Simulation summary

Crystal, Space group, Functional, Remark, Energy of mixing from Pt and Au in the Fm-3m structure [meV/atom]
Pt3Au, "Pm-3m, no. 221", DFT-PBEsol, doubtful, 67.34